crystal	symmetry	functional	result
BaCaZnBi2	Cmc21	r²SCAN	directionally averaged hole effective mass (harmonic mean) 0.196 m_0
D022 TiAl3	I4/mmm	LAK	mean atomic volume 15.8 Å^3/atom
SrPdAlSi2	I-4m2	GGA-PBEsol	calculated E_gap 0.00 eV
Heusler ZrAu2In	Fm-3m	vdW-DF2	DOS within ~0.2 eV of E_F 0.473 states/eV per atom